Simulation summary

We ran r2SCAN ΔSCF on r2SCAN+rVV10 geometries on a surface Mo atom (bonded to 2 O and 10 Mo, and to C of the adsorbate; 1.0 Å below the adsorbate-free surface's top heavy atom) beside reacted GaEt3 (split into C4H10Ga (on O) and C2H5 (on Mo)) on Mo(110) slab with a p(2×1) array of O adatoms in threefold-coordinated hollows (½ monolayer) (coverage 0.89 × 10¹⁴ cm⁻²) (remark: its lab check passed, but had no case like this; other products may be lower) and found that its BE(Mo 3d5/2) relative to the Fermi edge with single-line experimental calibration is 228.37 eV, its Mo 3d5/2 relative binding energy (substrate line set to zero) is 0.47 eV, its Mo 3d5/2 XPS shift due to initial-state effects, measured from the substrate's own peak is 0.56 eV and its screening component of the substrate-referenced molybdenum 3d5/2 binding-energy shift is -0.09 eV.